Calculated properties

formula, case, method, remark, ΔBE_final(O 1s) vs. substrate peak [eV]
hydroxylated wurtzite ZnO(0001) (5.6 bridging OH/nm²), "surface O atom (bonded to H and Zn, and to O of the adsorbate; donating an H bond to O; 0.5 Å above the adsorbate-free surface's top heavy atom) beside adsorbed atomic O, adsorption density 0.92 nm⁻²", r2SCAN ΔSCF on r2SCAN+rVV10 geometries, "the slab has an unscreened polarization field; a bond of the surface opens; less sure, as electrons probably drifted into a level that the hole pulls down", 0.78